Within r²SCAN, the (100) surface of YScAs (P4/nmm) (10.2 Å film) is found to have a density of states within about 0.2 eV of the Fermi energy of 0.992 states/eV per atom.
Within r²SCAN, the (100) surface of Cd5S2Se3 (C2) (9.5 Å film) is found to have an ionization potential of 5.92 eV.
A vanadium-on-Cd substitution in chalcopyrite cadmium germanium phosphide (doped with 10% vanadium) was studied in LDA, where its calculated widest DOS gap near the Fermi level E_F equals 0.401 eV and its calculated HOMO-LUMO energy gap ΔE_HL equals 0.000 eV. Experiment gives undoped CdGeP2 (chalcopyrite, I-42d) a band gap of 1.8 eV (298 K).
Within LDA, CoAl2Si2 (C2/m) (remark: doubtful: it includes the strain energy of another functional's geometry) is found to have a formation enthalpy of -0.35 eV per atom.